Calculated properties

Within transition-state theory on rev-vdW-DF2//r2SCAN+rVV10, the reaction O-[C3H9Si]* + Ru(acac)2(CO)2 → O-Ru(acac)(CO)2* + [C3H9Si]acac (Ru(acac)2(CO)2 = bis(acetylacetonato)dicarbonylruthenium) at a full inhibitor layer of (dimethylamino)trimethylsilane (bound by SiMe3(NMe2) + H* → SiC3H9* + C2H7N; 2.8 per nm²), less one molecule per cell, on a-SiO2 (4.1 OH/nm²) (1.45 nm² slab cell, gas phase at 10 Pa) (remark: not checked against measurements; a higher saddle may lie on the way; crowded by its periodic images; one patch of a glass that a learned potential made; the slab has a lower form; with estimated vibrations) is found to have a log10(net TOF / s⁻¹) at 150 °C, without competing reactions of -34.6, a log10(net TOF / s⁻¹) at 250 °C, without competing reactions of -28.7 and a log10(net TOF / s⁻¹) at 350 °C, without competing reactions of -24.7.
Within r2SCAN+rVV10, the reaction HfCp(NMe2)3 → Hf(NMe2)3* + C5H5* (HfCp(NMe2)3 = (cyclopentadienyl)tris(dimethylamido)hafnium) on Ru(0001) + (2×2)-O_hcp at θ = 1/4 (1.01 nm² of surface per supercell) (remark: not checked against measurements) is found to have a ΔE_rxn (separated reactants → adsorbed products, surface annealed) of -2.83 eV.
The reaction [C3H4F3S]* + HfCl4 → Cl* + [C3H4F3S]HfCl3 at a full inhibitor layer of CF3C2H4SH (bound by CF3C2H4SH → C3H4SF3* + ½ H2; 6.1 per nm²) on bare tungsten(110) (1.48 nm² of surface per supercell) was studied in rev-vdW-DF2//r2SCAN+rVV10 (remark: not checked against measurements; a structure isn't fully relaxed; from a constrained structure, not a true saddle), where its energy of the transition state with respect to the separated reactants equals 4.66 eV and its surface reaction barrier starting from the adsorbed state equals 4.92 eV.
The reaction [C6H7N]* + HfCl4 → [C6H7N]·HfCl4 at a full inhibitor layer of aniline (bound by aniline → aniline*; 3.3 per nm²), less one molecule per cell, on amorphous HfO2 surface with 6.7 F atoms per nm² (1.19 nm² slab cell, gas phase at 10 Pa) was studied in transition-state theory on HSE06-D3(BJ)//r2SCAN+rVV10 (remark: not checked against measurements; one patch of a glass that a learned potential made; the slab has a lower form; with estimated vibrations), where its log10(net TOF / s⁻¹) at 150 °C, without competing reactions equals -7.4, its log10(net TOF / s⁻¹) at 250 °C, without competing reactions equals -2.3 and its log10(net TOF / s⁻¹) at 350 °C, without competing reactions equals 0.2.
The reaction HfCl4 → HfCl3* + Cl* at a full inhibitor layer of FC6H4NH2 (bound by FC6H4NH2 → C6H5NF* + ½ H2; 5.4 per nm²), less one molecule per cell, on bare copper(111) (1.48 nm² of surface per supercell) was studied in r2SCAN+rVV10 (remark: not checked against measurements; the inhibitors move aside, over an unknown barrier), where its energy of the adsorbed products relative to the separated reactants equals 0.18 eV.
Within transition-state theory on optB88-vdW//r2SCAN+rVV10, the reaction Ru(chd)(CO)3 → Ru(chd)(CO)2* + CO* (Ru(chd)(CO)3 = tricarbonyl(1,3-cyclohexadiene)ruthenium) at a full inhibitor layer of 3-hexyne (bound by hexyne → C6H9* + ½ H2; 2.8 per nm²) on bare TiN(100) (1.78 nm² cell, gas at 10 Pa) (remark: not checked against measurements; from a constrained structure, not a true saddle; the product can fall back, so it assumes a further step that takes 1 s; with estimated vibrations) is found to have a log10(net TOF / s⁻¹) at 150 °C, without competing reactions of -20.4, a log10(net TOF / s⁻¹) at 250 °C, without competing reactions of -19.4 and a log10(net TOF / s⁻¹) at 350 °C, without competing reactions of -18.7.
The reaction MoF6 → MoF5* + F* at a full inhibitor layer of (dimethylamino)trimethylsilane (bound by SiMe3(NMe2) + H* → SiC3H9* + C2H7N; 2.7 per nm²) on amorphous Al2O3 with 7.2 OH per nm² (1.11 nm² cell, gas at 10 Pa) was studied in transition-state theory on HSE06-D3(BJ)//r2SCAN+rVV10 (remark: not checked against measurements; one patch of a glass that a learned potential made; the slab has a lower form; with estimated vibrations), where its log10(net TOF / s⁻¹) at 250 °C, without competing reactions equals -20.1 and its log10(net TOF / s⁻¹) at 400 °C, without competing reactions equals -16.0.